Within r²SCAN+rVV10, a zero-bias MIM junction of FE Hf0.5Zr0.5O2(001) (Pca2_1) with Mo(110) on both sides (8 cation planes thick, ordered alloy, bcc Mo strained to fit the film, abrupt single-domain model, polarization counted from cubic fluorite, polarized from bottom to top, with one O vacancy between cation planes 6 and 7 from the bottom, on a site that is threefold in the bulk, one per 79 Å², neutral cell, planes counted from the interface that the polarization points away from) (remark: not checked against measurements) is found to have a ΔE_band relative to EF at cation plane no. 1 (defective − defect-free) of 0.00 eV, a ΔE_band relative to EF at cation plane no. 2 (defective − defect-free) of -0.01 eV, a ΔE_band relative to EF at cation plane no. 3 (defective − defect-free) of -0.01 eV, a ΔE_band relative to EF at cation plane no. 4 (defective − defect-free) of -0.01 eV, a ΔE_band relative to EF at cation plane no. 5 (defective − defect-free) of -0.01 eV and a ΔE_band relative to EF at cation plane no. 6 (defective − defect-free) of -0.03 eV.